{"compound": "MgPd2", "space_group": "Pnma", "system": "(001) surface, 12.2 Å film", "method": "hybrid DFT (HSE06)", "remark": "doubtful: it includes the strain energy of another functional's geometry", "E_surf [J/m²]": 1.4}
{"compound": "Li2YLuPt2Ge2", "space_group": "P-4m2, No. 115", "method": "hybrid DFT (HSE06)", "calculated bandgap [eV]": 1.0}
{"compound": "Sr2RhGa", "space_group": "R3m, No. 160", "system": "tin-on-gallium substitution (SnGa), 1/7 substitution", "method": "hybrid DFT (HSE06)", "DOS within ~0.4 eV of E_F [states/eV per atom]": 0.637}
{"compound": "TaW5Mo2", "space_group": "I4/mmm, No. 139", "system": "neutral molybdenum on the tungsten site (MoW) (next to 8 W), supercell size: 32 atoms", "method": "DFT-PBEsol", "DOS within ~0.4 eV of E_F [states/eV per atom]": 0.453}
{"compound": "ThAsS", "space_group": "P4/nmm", "system": "(101) surface, 3.6 Å film", "method": "r2SCAN+D4", "DOS within ~0.2 eV of E_F [states/eV per atom]": 0.827}
{"compound": "CoGa2", "space_group": "Fddd, No. 70", "system": "(010) surface plane, 4.3 Å thick layer", "method": "DFT (r2SCAN)", "average nearest-neighbor distance [Å]": 2.326, "height difference between the highest and lowest nuclei in the film [Å]": 3.516, "min. internuclear distance [Å]": 2.271}
{"compound": "Nb2IrPd", "space_group": "P4/mmm", "method": "DFT (r2SCAN)", "DOS within ~0.2 eV of E_F [states/eV per atom]": 0.754, "average v_F [10⁵ m/s]": 5.329}
{"compound": "TiRhCu2", "space_group": "I4/mmm, No. 139", "system": "zirconium-on-titanium substitution (ZrTi), 1/9 substitution", "method": "DFT-PBEsol", "DOS within ~0.4 eV of E_F [states/eV per atom]": 0.403}
{"compound": "vanadium aluminum carbide MAX phase", "method": "rMS-RPBEl", "DOS within ~0.4 eV of E_F [states/eV per atom]": 0.543}
{"compound": "In4Al2N3P3", "space_group": "Cm, No. 8", "system": "neutral nitrogen monovacancy (VN) (2-fold site), supercell size: 36 atoms", "method": "DFT (r2SCAN)", "DOS within ~0.4 eV of E_F [states/eV per atom]": 0.129}
{"compound": "NiCu2", "space_group": "P-3m1, No. 164", "method": "r2SCAN+rVV10", "DOS within ~0.2 eV of E_F [states/eV per atom]": 0.560, "average v_F [10⁵ m/s]": 5.041}
{"compound": "Pd8GaGe2", "space_group": "Immm", "system": "(001) surface, 11.6 Å film", "method": "r2SCAN+SOC", "DOS within ~0.2 eV of E_F [states/eV per atom]": 0.411}
{"compound": "HfFe5B2", "space_group": "Immm", "method": "MACE-MPA-0 (machine-learned potential)", "B_0 [GPa]": 191}
{"compound": "HfRhNiSn", "space_group": "F-43m, No. 216", "system": "neutral hafnium on the nickel site (HfNi), supercell size: 32 atoms", "method": "rMS-RPBEl", "DOS within ~0.4 eV of E_F [states/eV per atom]": 0.660}
{"compound": "Hf2TiS4Se2", "space_group": "P-3m1, No. 164", "system": "arsenic-on-selenium substitution (AsSe), 1/8 substitution", "method": "PET-MAD-S 1.6+D3(BJ) (machine-learned potential)", "energy of substitution [eV]": 2.2}
{"compound": "MgPd6Ag5", "space_group": "Cmmm, No. 65", "method": "PET-MAD-S 1.6 (machine-learned potential)", "formation energy from the elements [eV/atom]": -0.2}